compound & space group & case & theory & remark & result & experiment \\
\hline
Zr₂GaSe₄ & P2/m & - & r2SCAN & - & volume 26.8 Å³ per atom & - \\
TaWSSe₃ & P3̄m1 & - & LDA & - & formation energy -0.79 eV per atom & - \\
CuCd₂AlTe₄ & I4̄2m & - & PBEsol & - & hole mass (harmonic mean over directions) 0.187 m_e; shear modulus (Hill average) 18.70 GPa; Young's modulus (Hill average) 49.78 GPa; elastic constant C11 64.40 GPa; elastic constant C12 40.51 GPa & - \\
Pd₆In & R3̄ & on the lattice of Au6In & PBEsol & - & density of states within about 0.2 eV of the Fermi level 1.045 states/eV per atom & - \\
C6H4S4 & P21/c & at 1.5 GPa & DD-RSH-CAM & - & theoretical smallest direct gap 2.740 eV & - \\
ScTi₃Bi₂P₂ & P3̄m1 & P3m1 order with 2% unlike pairs & PET-OMAD-S (machine-learned potential) & doubtful: a label or description may not fit the structure that was computed & energy relative to the P3m1 order with 24% unlike pairs -4.976 meV/atom & - \\
Pb2ZrTiO6 & Fm-3m & - & MACE-MPA-0+D3(BJ) (machine-learned potential) & - & volume 13.4 Å³ per atom & - \\
TiRuNi₃Si₃ & Amm2 & - & PBEsol & - & density 7.162 g/cm³; mean distance to the nearest neighbour 2.389 Å; lattice constant a 3.826 Å; lattice constant b 7.848 Å; lattice constant c 6.320 Å; mean distance from the Si site to its 14 nearest neighbours 2.665 Å & - \\
ordered Mg₀.₂₅Cd₀.₇₅Se & P4̄m2 & - & HSE06 & - & theoretical smallest direct gap 1.913 eV & - \\
BaBi₂HfO₆ & R3 & - & MACE-MPA-0+D3(BJ) (machine-learned potential) & - & shear modulus (Hill average) 12.96 GPa; Young's modulus (Hill average) 37.34 GPa; elastic constant C11 160.1 GPa; elastic constant C12 142.9 GPa; elastic constant C13 76.28 GPa; elastic constant C33 106.2 GPa & - \\
TiNi₃ & Pmmn & - & r2SCAN & doubtful: the average over energy may be far from the value at the Fermi level itself, and can even change the other way & density of states within about 0.2 eV of the Fermi level 0.465 states/eV per atom & - \\
87R-silicon carbide & R3m & +2.4% biaxial strain in the (0001) plane, other dimensions held & r2SCAN & doubtful: the result may have an error that comes from the set-up or the analysis & hole mass (harmonic mean over directions) 0.573 m_e & unstrained SiC (α, hexagonal, P63mc): hole mass 1 m_e \\
yttrium zirconate & Fd3̄m & +1.2% uniaxial strain along [001] & r2SCAN & - & volume 13.2 Å³ per atom & - \\
TiMo₃Se₆Te₂ & Imm2 & - & LDA & - & density of states within about 0.4 eV of the Fermi level 0.473 states/eV per atom & - \\
NbS2 & Pa-3 & - & PBEsol+DMFT & - & largest lasting moment of a d shell in the paramagnet 0.538 μB; largest instantaneous moment of a d shell 1.740 μB; mass enhancement of the quasiparticles 1.444 & - \\
BaFePtO6 & P-31c & - & r2SCAN & - & magnetic moment 0.23 μB per atom & - \\
Ge₇S₆Se & R3̄ & - & r2SCAN & - & density 4.466 g/cm³; mean distance to the nearest neighbour 2.542 Å; lattice constant a 10.24 Å; lattice constant c 9.568 Å; mean distance from the Ge site to its 6 nearest neighbours 2.751 Å & - \\
In₂Y₂B₃N₇ & Imm2 & - & r2SCAN & - & hole mass (harmonic mean over directions) 0.601 m_e & - \\
Rb₂LiAsF₆ & Fm3̄m & - & PBEsol & - & volume 14.6 Å³ per atom & - \\
YLuPt₂In₄ & Amm2 & - & r2SCAN & - & formation energy -0.86 eV per atom & - \\
La2Ru3CoPb4 & P-4m2 & - & PBEsol & - & bulk modulus 95 GPa & - \\
In₃BP₄ & Amm2 & - & WC & - & volume 22.0 Å³ per atom & - \\
Ge₆SSe₃Te₂ & P3m1 & - & r2SCAN & - & electron effective mass 0.25 electron masses & - \\
Fe₁₀CoPd & C2/m & +1% uniaxial strain along [010] & r2SCAN & - & longest distance from Fe to its first shell of neighbours 3.007 Å; mean transverse strain -0.376 % & - \\